Simulation summary

Q: What does r²SCAN give for WFeRuZn (No. 216)?
A: The R(450 nm) is 58 %, the R(550 nm) is 54 %, the R(633 nm) is 54 % and the R(650 nm) is 54 %.

Q: What does r²SCAN give for Cr3Sn2Se6 (No. 12)?
A: The closest Cr–Se contact distance is 2.57 angstrom and the closest Sn–Se contact distance is 2.91 angstrom.

Task: estimate the r²SCAN result for SrPtSn (No. 14).
Answer: closest Pt–Sn contact distance 2.60 angstrom and closest Sr–Pt contact distance 3.05 angstrom

Task: estimate the r²SCAN result for MgRuSn (No. 129).
Answer: average Bader volume of Mg 6.7 Å³, average Bader volume of Ru 22.3 Å³ and average Bader volume of Sn 30.6 Å³

Q: What does r²SCAN+rVV10 give for C17H12N6O3S2 (No. 15)?
A: The closest C–H contact distance is 1.08 angstrom, the closest C–O contact distance is 1.20 angstrom, the closest C–N contact distance is 1.29 angstrom and the closest C–S contact distance is 1.72 angstrom.

Q: What does r²SCAN give for tetragonal pentatantalum trisilicide?
A: The colour parameter L* is 78, the CIELAB red-green coordinate a* is 1, the colour coordinate b* is 2 and the chroma C* is 2.

Q: What does r²SCAN+rVV10 give for C24H26Cl14N4Si (No. 12)?
A: The average Bader charge of N is -1.51 e, the average Bader charge of H is 0.07 e, the average Bader charge of Si is 3.03 e, the average Bader charge of C is 0.21 e and the average Bader charge of Cl is -0.28 e.

Q: What does r²SCAN give for Y4Ir2In5 (No. 10)?
A: The number of 4d electrons per yttrium atom in filled states is 2.1, the mean energy of the filled yttrium 4d states measured from the Fermi level is -2.39 eV, the number of 5d electrons per iridium atom in filled states is 8.1, the mean energy of the filled iridium 5d states measured from the Fermi level is -2.53 eV, the number of 5s electrons per indium atom in filled states is 1.2 and the mean energy of the filled indium 5s states measured from the Fermi level is -5.59 eV.

Task: estimate the r²SCAN result for Ti2PtIn (P4/mmm).
Answer: electric field gradient (EFG) Vzz at titanium nuclei -2.33 ×10²¹ V/m², titanium electric field gradient (EFG) asymmetry parameter 0.46, magnitude of the Ti quadrupole coupling constant 13.9 MHz, highest ν_NQR(Ti) 2.92 MHz, electric field gradient (EFG) Vzz at indium nuclei -9.96 ×10²¹ V/m² and indium electric field gradient (EFG) asymmetry parameter 0.00

Task: estimate the r²SCAN result for MnPd6Cu5 (No. 65).
Answer: average Bader volume of Mn 10.4 Å³, average Bader volume of Pd 16.0 Å³ and average Bader volume of Cu 11.1 Å³

Task: estimate the r²SCAN result for FeCo7 (No. 71).
Answer: μ_Fe 2.99 Bohr magnetons

Task: estimate the r²SCAN result for FeCo3Si4 (No. 146).
Answer: stiffness coefficient c15 -0.2 GPa

Q: What does r²SCAN+rVV10 give for RbP11 (No. 11)?
A: The number of 4p electrons per rubidium atom in filled states is 6.0, the normalized first moment of the occupied Rb 4p projected density of states about the VBM is -11.26 eV, the number of 3p electrons per phosphorus atom in filled states is 3.4 and the normalized first moment of the occupied P 3p projected density of states about the VBM is -3.91 eV.

Task: estimate the r²SCAN+rVV10 result for C24H12Br2O6 (No. 2).
Answer: electron m* at 26° relative to [1−11] 3.7 mₑ, electron m* at 19° relative to [011] 4.0 mₑ and electron m* at 14° relative to [11−1] 5.1 mₑ

Task: estimate the r²SCAN+U result for 6H-SrMnO3 (P63/mmc).
Answer: electron mass m* in the basal (ab) plane 6.7 mₑ and electron effective mass along c 1.6 mₑ

Task: estimate the r²SCAN+rVV10 shifted to the HSE06 gap result for C15H11NO4 (No. 2).
Answer: RI at 589 nm (vibration direction 40° from b) 1.63, refractive index for 589 nm light polarised at an angle of 37° to the a-axis 1.94 and principal index of refraction at λ = 589 nm with vibration direction 11° from c 1.99

Q: What does r²SCAN give for AcBiV2O8 (I-4m2)?
A: The average volume per atom is 15.3 Å3/atom.

Task: estimate the r²SCAN result for MnPt5 (Cmmm).
Answer: average Bader volume of Mn 9.4 Å³ and average Bader volume of Pt 16.2 Å³

Q: What does r²SCAN give for CaFe5Si3 (Cmcm)?
A: The Fermi-level DOS projected onto Ca 3d orbitals (per eV per Ca atom) is 0.24, the Fermi-level DOS projected onto Fe 3d orbitals (per eV per Fe atom) is 0.59 and the Fermi-level DOS projected onto Si 3p orbitals (per eV per Si atom) is 0.28.

Task: estimate the r²SCAN+rVV10 result for K2ThCl6 (No. 14).
Answer: heat of formation -2.46 eV atom⁻¹

Task: estimate the r²SCAN+rVV10 result for VSeCl (C2/m).
Answer: average Bader charge of V 1.45 e, average Bader charge of Se -0.78 e and average Bader charge of Cl -0.67 e

Task: estimate the r²SCAN result for BaMg2Ti2O7 (No. 44).
Answer: number of 5p electrons per barium atom in filled states 5.9, normalized first moment of the occupied Ba 5p projected density of states about the VBM -10.34 eV, number of 3d electrons per titanium atom in filled states 2.0, normalized first moment of the occupied Ti 3d projected density of states about the VBM -3.18 eV, number of 2p electrons per oxygen atom in filled states 5.1 and normalized first moment of the occupied O 2p projected density of states about the VBM -2.38 eV

Q: What does r²SCAN+U+rVV10 give for FeSi2O6 (No. 15)?
A: The electron effective mass along the a axis is 25 mₑ and the electron effective mass me* along the b direction is 26 mₑ.

Task: estimate the r²SCAN+rVV10 result for Cs2Ag2TiTe4 (C222).
Answer: closest Ti–Te contact distance 2.64 angstrom, closest Ag–Te contact distance 2.78 angstrom and closest Cs–Te contact distance 3.83 angstrom